Computed values

V2O5, sheet; PBE; lattice constant a: 3.586 angstrom; unit-cell edge length b: 11.29 angstrom; mean distance to the closest neighbouring atom: 1.700 angstrom; z$_{max}$ − z$_{min}$ of the atomic positions: 4.479 angstrom; shortest bond length from O to its first coordination sphere: 1.578 angstrom; first-shell O bond distance (max.): 2.019 angstrom
ordered Sn$_{0.1}$Si$_{0.9}$ (space group R3m, no. 160); PBE; lattice constant a: 3.941 angstrom; unit cell dimension c: 48.53 angstrom; mass density: 2.835 g/cm3; mean distance to the closest neighbouring atom: 2.384 angstrom; shortest bond length from Si to its first coordination sphere: 2.350 angstrom; first-shell Si bond distance (max.): 2.613 angstrom
Co$_2$Pd$_3$Ni$_3$Ge$_8$ (cobalt palladium nickel germanide) (space group Pm, no. 6); PBE; lattice constant a: 5.590 angstrom; unit-cell edge length b: 3.451 angstrom; unit cell dimension c: 12.18 angstrom; mass density: 8.442 g/cm3; mean distance to the closest neighbouring atom: 2.404 angstrom; β (conventional cell): 90.15 degrees
YSc$_2$InN$_4$ (yttrium scandium indium nitride) (space group I$\bar{4}$m2, no. 119), -0.75% isotropic strain within the (001) plane; r²SCAN; lattice constant a: 4.621 angstrom; unit cell dimension c: 9.325 angstrom; mass density: 5.833 g/cm3; mean distance to the closest neighbouring atom: 2.255 angstrom; shortest bond length from Y to its first coordination sphere: 2.313 angstrom; first-shell Y bond distance (max.): 2.414 angstrom
rock-salt lanthanum monoselenide (space group Fm$\bar{3}$m, no. 225), under 1.5 GPa; PBE; lattice constant a: 6.062 angstrom; mass density: 6.495 g/cm3; mean distance to the closest neighbouring atom: 3.031 angstrom; shortest bond length from La to its first coordination sphere: 3.031 angstrom; first-shell La bond distance (max.): 3.031 angstrom; relative volume change: -2.038 % [measured: LaSe (NaCl type, Fm-3m) at ambient pressure: a = 6.066 Å]
Si$_4$C$_3$Ge (space group P3m1, no. 156); rev-vdW-DF2; lattice constant a: 3.046 angstrom; unit cell dimension c: 13.33 angstrom; mass density: 3.427 g/cm3; mean distance to the closest neighbouring atom: 1.956 angstrom
LaLuTa$_2$O$_8$ (lanthanum lutetium tantalum oxide) (space group C2, no. 5); PBEsol; lattice constant a: 7.022 angstrom; unit-cell edge length b: 11.07 angstrom; unit cell dimension c: 5.075 angstrom; mass density: 8.800 g/cm3; mean distance to the closest neighbouring atom: 1.976 angstrom; β (conventional cell): 129.7 degrees
CaY2CrO6 (space group R-3); PBEsol; lattice constant a: 5.682 angstrom; unit cell dimension c: 13.36 angstrom; mass density: 4.880 g/cm3; mean distance to the closest neighbouring atom: 2.015 angstrom; shortest bond length from Ca to its first coordination sphere: 2.280 angstrom; first-shell Ca bond distance (max.): 2.280 angstrom
ordered PbSe$_{0.5}$Te$_{0.5}$ (space group P4mm, no. 99), -1% [001] uniaxial strain; r²SCAN; lattice constant a: 4.506 angstrom; unit cell dimension c: 6.391 angstrom; mass density: 7.946 g/cm3; mean distance to the closest neighbouring atom: 3.030 angstrom; shortest bond length from Te to its first coordination sphere: 3.133 angstrom; first-shell Te bond distance (max.): 3.258 angstrom
copper cobalt tin selenide (space group Fmm2, no. 42), under 3 GPa; PBEsol; lattice constant a: 7.820 angstrom; unit-cell edge length b: 7.881 angstrom; unit cell dimension c: 10.88 angstrom; mass density: 6.148 g/cm3; mean distance to the closest neighbouring atom: 2.338 angstrom; shortest bond length from Sn to its first coordination sphere: 2.604 angstrom [measured: Cu2CoSnSe4 (tetragonal, I-42m) at ambient pressure: density 5.66 g/cm³ (calculated from X-ray cell)]
AlBN$_2$ (space group R3m, no. 160); r²SCAN; lattice constant a: 2.852 angstrom; unit cell dimension c: 13.97 angstrom; mass density: 3.332 g/cm3; mean distance to the closest neighbouring atom: 1.642 angstrom
PtSeTe (space group P3m1, no. 156), +2% [1$\bar{1}$00] uniaxial strain; r2SCAN+D3(BJ); lattice constant a: 3.956 angstrom; unit cell dimension c: 5.052 angstrom; mass density: 9.873 g/cm3; mean distance to the closest neighbouring atom: 2.604 angstrom; shortest bond length from Se to its first coordination sphere: 2.583 angstrom; first-shell Se bond distance (max.): 2.607 angstrom
Mn$_5$Ga$_3$Pb$_2$ intermetallic (space group Cmcm, no. 63); PBE; lattice constant a: 4.455 angstrom; unit-cell edge length b: 12.99 angstrom; unit cell dimension c: 11.74 angstrom
Sn$_5$SiGe$_6$ (space group P3m1, no. 156), -3% isotropic strain within the (11$\bar{2}$0) plane; PBEsol; lattice constant a: 4.189 angstrom; unit cell dimension c: 20.21 angstrom; mass density: 5.577 g/cm3; mean distance to the closest neighbouring atom: 2.494 angstrom; shortest bond length from Sn to its first coordination sphere: 2.576 angstrom; first-shell Sn bond distance (max.): 2.764 angstrom
AgNbO3 (space group P4/mbm), -1% biaxial strain in the (001) plane; PBEsol; lattice constant a: 5.440 angstrom; unit cell dimension c: 3.968 angstrom; mass density: 7.036 g/cm3; mean distance to the closest neighbouring atom: 2.077 angstrom; shortest bond length from O to its first coordination sphere: 1.979 angstrom; first-shell O bond distance (max.): 1.984 angstrom [measured: unstrained AgNbO3 (phase not stated): density 6.8 g/cm³ (theoretical (X-ray) density); unstrained AgNbO3 (tetragonal P4/mbm): a = 5.582, c = 3.959 Å (733 K)]
Li$_3$CrFe$_4$O$_8$ (lithium chromium iron oxide) (space group C2/m, no. 12); PBE+U; lattice constant a: 10.33 angstrom; unit-cell edge length b: 6.083 angstrom; unit cell dimension c: 6.135 angstrom; β (conventional cell): 125.9 degrees